According to DFT-PBEsol, MgCu2-type V2Zr has a N(E) within ~0.2 eV of EF of 1.854 states/eV per atom.
According to DFT-PBEsol, tetragonal TlPd5Se (P4/mmm, no. 123) has a N(E) within ~0.2 eV of EF of 0.460 states/eV per atom.
According to DFT-r2SCAN, VSnS4 (Cmmm) has a N(E) within ~0.2 eV of EF of 0.285 states/eV per atom, a spin polarisation in the vicinity of the Fermi level of 69.91 % and a largest on-site spin moment of 1.327 μ_B.
At the DFT-PBEsol level, tetragonal Ni3Co2Fe4Mn (P4mm, no. 99) (using the MnFe4Pd2Ni3 cell parameters) shows a N(E) within ~0.2 eV of EF of 0.947 states/eV per atom, a spin polarisation in the vicinity of the Fermi level of -55.48 % and a largest on-site spin moment of 3.279 μ_B.